DFT results

Compound & Case & Theory & Remark & Result \\
\hline
fluorine interstitial (F_i) in amorphous In-Ga oxide with In:Ga = 1:1 & at a site where it rests at charge -1 as a fluoride ion, with F bonded to In at 2.14 Å, Fermi level at the conduction band minimum, against ½F2 & r2SCAN & a learned potential made the glass; not checked against measurements; one site in one model & formation energy (charge -1) -3.09 eV \\
CH3CH2C(C)O/Ru(10-15) & - & r2SCAN+rVV10//rev-vdW-DF2 & the same calculation in rev-vdW-DF2 missed its lab check & formation energy (against CH4(g), H2O(g) and H2(g)) 2.39 eV \\
Al(CH3)3Cl/Rh(211) & - & RPBE//rev-vdW-DF2 & the same calculation in rev-vdW-DF2 missed its lab check; a pose with a barely broken bond is lower; some starts fell apart, so it may be short-lived & formation energy (against Al(s), CH4(g), HCl(g) and H2(g)) 1.02 eV \\
interstitial O in amorphous In-Ga-Zn oxide (In:Ga:Zn = 1:3:2) & at a site where it rests at charge 0 as a peroxide ion, with O bonded to Ga at 1.87 Å, Zn at 2.05 Å, and O bonded to Zn at 2.07 Å, In at 2.14 Å, Fermi level at the conduction band minimum, against ½O2 & DD-PBE0 & a learned potential made the glass; not checked against measurements, and a related check on crystals missed; one site in one model & formation energy (charge 0) 1.05 eV; formation energy (charge -2) -2.26 eV \\
surface vacancy on fcc Cu(110) & in a larger cell of 160 sites, ideal cut & r2SCAN & not checked against measurements & formation energy (against the bulk) 0.35 eV \\
OH on Cp-precovered Mo(110) (2.3 Cp/nm²) & 1.75 nm² cell & r2SCAN+rVV10//rev-vdW-DF2 & the same calculation in rev-vdW-DF2 missed its lab check on clean surfaces & formation energy (against H2O(g) and H2(g)) -1.38 eV \\
Al(acac)(CH3) adsorbed on Al/Rh-terminated RhAl(110) & acac: acetylacetonate & r2SCAN+rVV10//rev-vdW-DF2 & the same calculation in rev-vdW-DF2 missed its lab check & formation energy (against Al(s), CH4(g), H2O(g) and H2(g)) 2.60 eV \\
CH3CO on CsCl-type RuSi(110) terminated by both Ru and Si & - & optB88-vdW//rev-vdW-DF2 & the same calculation in rev-vdW-DF2 missed its lab check & formation energy (against CH4(g), H2O(g) and H2(g)) 1.82 eV \\
SiH3SiHSiH3 adsorbed on Si-terminated ZrSi2(021) (axes c < a < b) & - & optB88-vdW//rev-vdW-DF2 & the same calculation in rev-vdW-DF2 missed its lab check & formation energy (against SiH4(g) and H2(g)) -1.35 eV \\
AlH(CH3) adsorbed on Al/Ni-terminated NiAl(110) precovered with 7.5 Cl per nm² & 0.94 nm² cell & r2SCAN+rVV10//rev-vdW-DF2 & the same calculation in rev-vdW-DF2 missed its lab check on clean surfaces & formation energy (against Al(s) and CH4(g)) -0.99 eV; change in adsorption energy from the clean surface (positive if weaker) -0.32 eV \\
SiH2OC(CH3)(CHC(CH3)(O)) surface species on Ir(111) & - & optB88-vdW//rev-vdW-DF2 & the same calculation in rev-vdW-DF2 missed its lab check; a pose with a barely broken bond is lower; some starts fell apart, so it may be short-lived & formation energy (against CH4(g), H2O(g), SiH4(g) and H2(g)) 2.31 eV \\
one added water molecule (whole or as two hydroxyls) in amorphous In-Zn oxide (In:Zn = 5:1) & at a site beside a void where it rests at charge 0 as two hydroxyls, with O bonded to In at 2.25 Å, In at 2.33 Å, In at 2.36 Å, and O bonded to In at 2.18 Å, In at 2.28 Å, In at 2.35 Å, Fermi level at the conduction band minimum, against water vapour & r2SCAN & a learned potential made the glass; not checked against measurements, and a related check on crystals missed; without dispersion; one site in one model & formation energy (charge 0) -1.72 eV \\